First-principles data

At the CCSD(T)//ωB97X-D3(BJ) level, the gas-phase ion-pair formation e⁻ + HCOOMe → OCH3⁻ + HCO⁺ + e⁻ (parent molecule: methyl formate) (remark: not checked against measurements) shows a minimum energy thermochemically required for the reaction at 0 K of 10.83 eV. At the RPBE//rev-vdW-DF2 level, Rh(cyclo[CCHCHCHCH])(CO)2* → Rh(CO)2* + cyclo[CCHCHCHCH]* on the Al/Rh-terminated RhAl(110) surface (remark: the barrier may be too low, as DFT didn't follow the whole path) shows an activation barrier relative to the adsorbed reactant of 0.78 eV. At the PBE0-D3(BJ)/SMD//B3LYP-D4 level, the aqueous oxidation of the Si-Si bond of SiH2(OH)-Si(SiH3)2GeH3 (a cluster model of SiGe) by HO2⁻ (reactants plus 3 explicit H2O, etchant conc. 1 M, multistep oxidative route) (remark: this method missed its lab check) shows a Gibbs free energy of activation ΔG‡ at 25 °C for the greatest climb from the reactants or any previously reached minimum of 34.1 kJ mol⁻¹ and a log10 of the per-bond transition state theory rate in s⁻¹ at 25 °C in 1 M etchant of 6.8. At the r2SCAN+rVV10 level, Co(0001) with adsorbed SiCl4 and no other surface species or termination layer (associative (non-dissociative) adsorption at 1.19 nm⁻²) (remark: this method missed its lab check; at best metastable, as a reacted form is lower in r2SCAN+rVV10) shows an adsorption energy (negative if bound) of -0.54 eV. According to HSE06 hybrid DFT, hydrogen interstitial (H_i) in amorphous In-Ga oxide with In:Ga = 1:2 (9-site average, 1 In and 1 Ga neighboring the hydroxyl O, EF = EC, ½H2 reference) (remark: a learned potential made the glass; not checked against measurements) has an energy of formation for charge state +1 of -0.58 eV. According to r2SCAN meta-GGA, the 10 O atoms (those within 4 Å of the defect) at an O vacancy holding one H (charge -1; as H on metal; the missing O was bonded to 3 In and 1 Ga; nearest metals In at 2.2 Å, In at 2.2 Å, Ga at 2.6 Å, In at 2.9 Å and In at 3.0 Å) in amorphous In-Ga-Zn-O (In:Ga:Zn = 4:1:1) (remark: not checked against measurements; a learned potential made the glass; metals trap two of the electrons, and in HSE06 such forms are almost never as stable as charge +1; includes a lasting rearrangement of the glass; without the cell's charged background, about 0.2 eV higher per unit of positive charge) has a mean initial-state O 1s core-level shift (CLS) in binding energy vs. the same atoms without the defect of 0.04 eV. At the HSE06//r2SCAN+rVV10 level, the reaction O(surface) + Cl2(g) → 2 Cl(surface) + 1/2 O2(g) on initially bare bixbyite Y2O3(111), after replacing 1.5 O per nm² by 2 Cl each (1.94 nm² cell) (remark: not checked against measurements) shows an integral reaction energy at this coverage, averaged from zero coverage of -2.84 eV. According to rev-vdW-DF2, cyclo-CH(O)CH2CH2CHCHCH2CH2CH adsorbed on Rh(111) (remark: this method missed its lab check) has a formation energy relative to H2O(g), CH4(g) and H2(g) of 6.93 eV. At the ωB97X-D3(BJ) level, gaseous CrCl4⁻ (quartet, anion of: chromium tetrachloride) shows a center-to-ligand d_min(Cr–Cl) of 2.193 Å, a longest Cr–Cl distance from the central atom to a ligand of 2.240 Å, a Cl-Cr-Cl bond angle (min.) of 104 ° and a ∠(Cl–Cr–Cl)_max of 131 °. At the r2SCAN meta-GGA level, the W_Hf-Va_Hf complex in ordered Hf0.5Zr0.5O2 (Pc) (-2 charge state, polar o-phase, Hf and Zr ordered on alternate (001) planes) shows a QTAIM charge of a single O atom 1.0 Å away from the defect centre of -1.00 e, an avg. Bader charge (2 O sites, 2.4 Å from defect center) of -1.23 e, a QTAIM charge of a single O atom 2.5 Å away from the defect centre of -1.21 e, an avg. Bader charge (2 O sites, 2.6 Å from defect center) of -1.29 e, an avg. Bader charge (2 O sites, 3.1 Å from defect center) of -1.27 e and a QTAIM charge of a single O atom 3.2 Å away from the defect centre of -1.27 e. According to DFT-LDA, a pair of identically oriented InSe monolayers stacked as AbbA BccB (at 1 GPa vertical pressure, sites listed from the bottom up, capitals for anions) (remark: not checked against measurements) has an interlayer separation measured between the facing planes of atoms of 2.723 Å, a ΔV (top vacuum − bottom vacuum) of -18.6 mV, an in-plane rigid-layer mode frequency of 17.7 cm^-1, a rigid-layer breathing mode frequency of 31.0 cm^-1 and a V_top − V_bottom (mean electrostatic potential at each layer's atoms) of -20.6 mV. According to r2SCAN meta-GGA, grain boundary diffusion of Mn along the Σ5 (210)[001] symmetric tilt grain boundary in fcc Cu (remark: this method missed its lab check) has an energy of Mn in the substitutional position above its ground-state configuration there of 0.00 eV, an energy of the Mn–vacancy complex on Cu sites above the most stable Mn configuration there of 0.13 eV and a ΔE of the Mn interstitial or interstitialcy vs. the most stable Mn configuration there of 0.19 eV.